r2SCAN+SOC gives InGaB₂As₄ (#1) a computed largest spacing between adjacent energy levels near the Fermi level of 0.410 eV and a computed occupied-unoccupied gap of 0.410 eV.
rSCAN gives Al₃In₂P₂Sb₃ (#44) (remark: doubtful: it includes the strain energy of another functional's geometry) an energy relative to the composition-weighted average of In₅P₂Sb₃ and Al₅P₂Sb₃ in their Imm2 forms of -5.264 meV/atom.
r2SCAN meta-GGA predicts that a (001)-oriented surface of Hf₃N₄ (#12) (slab thickness = 10.8 Å) has a surface formation energy of 1.47 J m⁻².
r2SCAN meta-GGA predicts that Sn₃Si₆C (#44) has a D(E) averaged from about 0.2 eV below to about 0.2 eV above EF of 0.119 states/eV per atom.
vdW-DF3-opt2 gives a (010)-oriented surface of Sr₂AgAl (#11) (slab thickness = 4.7 Å) (remark: doubtful: it includes the strain energy of another functional's geometry) a surface formation energy of 0.65 J m⁻².
DFT (PBEsol) gives neutral interstitial C in YRhNiB₂C (#119) (calculated in a cell of 30 atoms) a D(E) averaged from about 0.4 eV below to about 0.4 eV above EF of 0.286 states/eV per atom.
RS-DDH gives Na4Se3S (P3m1) a computed band-gap energy of 1.82 eV.
DFT (PBEsol) gives a (101̄1)-oriented surface of Cu₂Sb₃ (#167) (slab thickness = 14.0 Å) a surface formation energy of 0.66 J m⁻².
PET-OMAD-S (machine-learned potential) predicts that a neutral Al vacancy (site 1 of 3) in PtAgCuAl3 (Pmm2) (24-atom cell, from the pure elements) has a ΔEf of 2.56 eV.
HSE06 hybrid DFT gives a (001)-oriented surface of GaVO₄ (#12) (slab thickness = 12.4 Å) a mean nearest-neighbour distance of 1.762 Å, a geometric slab thickness excluding atomic radii of 10.79 Å and a shortest interatomic distance of 1.623 Å.
PET-OMat-S (machine-learned potential) predicts that an Au dopant on a Ni site in Nb₅Ni₄P₄ (#2) (on 1 of 8 sublattice sites) has a substitutional energy of 1.97 eV.
PET-MAD-S 1.6 (machine-learned potential) gives a (010)-oriented surface of TaW₃Mo₄ (#71) (slab thickness = 6.7 Å) a surface formation energy of 3.16 J m⁻².
DFT (PBEsol) predicts that a neutral vacant Mg site (14-fold site) in Ba₃SrMg₄ (#123) (calculated in a cell of 32 atoms) has a D(E) averaged from about 0.4 eV below to about 0.4 eV above EF of 0.993 states/eV per atom.
DFT (PBEsol) predicts that a (100)-oriented surface of Ti₂Ga₅ (#127) (slab thickness = 9.0 Å) has a D(E) averaged from about 0.2 eV below to about 0.2 eV above EF of 0.851 states/eV per atom.
DFT (PBEsol) gives Al substituting for B in HfRuCo2B (P2/m) (1 in 6) a total magnetic moment per cell of 5.465 μ_B and a maximum spin magnetic moment on a single atom of 0.532 μ_B.
HISS gives Zr₄RuOs₃Fe₄Sn₄ (#215) an energy relative to the composition-weighted average of ZrRuFeSn and ZrOsFeSn in their P4̄3m forms of -7.404 meV/atom.
r2SCAN meta-GGA gives a (001)-oriented surface of TaNb₅Mo₆ (#71) (slab thickness = 13.5 Å) a surface formation energy of 2.75 J m⁻².
r2SCAN meta-GGA predicts that Pt substituting for Ga in FeCo2Ga (Fm-3m) (1 in 8) has a substitutional energy of 0.84 eV.
DFT (PBEsol) predicts that PuSb₂ (#64) has a computed band-gap energy of 0.00 eV.
r2SCAN meta-GGA gives IrCo3Te8 (C2/m) a D(E) averaged from about 0.4 eV below to about 0.4 eV above EF of 0.519 states/eV per atom.
r2SCAN meta-GGA gives a Si dopant on a P site (site 2 of 2) in Al₇P₂As₃Sb₂ (#160) (on 1 of 8 sublattice sites) (remark: doubtful: the moment doesn't fit the electron count, so bands are partly filled on this k-mesh) a total magnetic moment per cell of 0.556 μ_B and a maximum spin magnetic moment on a single atom of 0.050 μ_B.
rVV10 gives an ultrathin sheet of W₃S₄Te₂ (#8) (2L) a computed smallest direct gap of 0.516 eV.
SCAN+rVV10 predicts that a neutral vacant Cd site (site 3 of 4) in Cd₄ZnSeTe₄ (#8) (30-atom supercell, referenced to the pure elements) (remark: doubtful: it includes the strain energy of another functional's geometry) has a ΔEf of 2.78 eV.
HSE06 hybrid DFT predicts that a neutral Hg antisite on the Zn site (site 1 of 5) in HgZn₅Se₆ (#1) (calculated in a cell of 24 atoms) has a computed largest spacing between adjacent energy levels near the Fermi level of 1.616 eV and a computed occupied-unoccupied gap of 1.616 eV.
r2SCAN+SOC predicts that a Cd dopant on an Al site (next to 6 Al, 2 Mo, 2 Rh and 2 W) in WMoRhAl₅ (#123) (on 1 of 20 sublattice sites) (remark: doubtful: it includes the strain energy of another functional's geometry) has a substitutional energy of 1.60 eV.
HSE06 hybrid DFT gives a Fe dopant on a Se site (site 2 of 2) in β-SeO₂ (on 1 of 8 sublattice sites) (remark: doubtful: it includes the strain energy of another functional's geometry) a substitutional energy of -0.34 eV.
DFT (PBEsol) gives a (110)-oriented surface of CoNiCuAl₃ (#99) (slab thickness = 4.1 Å) an electron work function of 4.79 eV.
HSE06 hybrid DFT predicts that Rb2KTaNb2O9 (P3m1) has an average volume per atom of 13.3 Å^3/atom.
BEEF-vdW gives neutral B at an interstitial site in Zr₅RhZn₄ (#123) (40-atom supercell, referenced to the pure elements) (remark: doubtful: it includes the strain energy of another functional's geometry) a ΔEf of 0.16 eV.
rVV10 gives a neutral vacant S site (site 3 of 3) in Mo₂S₃Te (#10) (24-atom supercell, referenced to the pure elements) a ΔEf of 3.03 eV.
SCAN gives an ultrathin sheet of bulk Janus 2H-MoSSe (2L) (remark: doubtful) an E_vac − E_VBM of 6.09 eV.
HSE06 hybrid DFT gives the (11-20) surface of Mg4SeTe3 (R3m) (4.5 Å film) a computed smallest direct gap of 3.797 eV.